Computed values

Formula & System & Theory & Remark & Site-to-site standard deviation of the ε(-1/-2) transition level relative to the valence band maximum [eV] \\
\hline
a-Ta$_{28.57}$O$_{71.43}$ (at.%) & Nb incorporated on the Ta site & DFT-HSE06 & this method failed its lab check; a learned potential made the glass; often metastable & 0.25 \\